Computed values

compound, space group, case, theory, remark, computed E_g [eV]
monoclinic hafnium tungsten oxide HfWO5, C2/m, under uniaxial strain of +0.5% in the [001] direction, HSE06@PBE, -, 3.8
tetragonal SbAl4N2As3, I-4m2, -, WC, -, 0.0
tetragonal NaClF, I4/mmm, -, mBEEF, -, 2.7
tungsten molybdenum sulfide WMo2S6, -, 2D form, evGW0@PBEsol, -, 2.7
tetragonal barium zinc oxide Ba4ZnO5, I4, -, LDA, -, 2.3
triclinic In3Al3P2Sb3As, P1, -, HSE06, -, 1.1
monoclinic C16H8Br2As2O2, P21/c, -, HISS, "doubtful: the cells may differ in a second way, such as a distortion that only some of them made, so their differences needn't come from the stated change", 1.3
trigonal Ni-Cu-Al compound Ni2Cu4Al9, P-3m1, -, LDA (VWN), -, 0.0